{"compound": "HfN5Nb2Ta2", "space_group": "I4mm", "system": "I4mm atomic arrangement with 40% mixed pairs", "method": "LDA", "density of states within about 0.4 eV of the Fermi level [states/eV per atom]": 0.344}
{"compound": "LiInCl4", "space_group": "R-3m", "method": "PBEsol", "lowest optical phonon at the zone centre (negative if imaginary) [cm⁻¹]": -89.16}
{"compound": "I8Li6Mg", "space_group": "Fm-3m", "method": "PBEsol", "volume [Å³/atom]": 27}
{"compound": "C2SiTi", "space_group": "P63mc", "system": "(0001) in-plane biaxial strain of -1.5%", "method": "LDA", "hole mass (harmonic mean over directions) [m_e]": 0.410}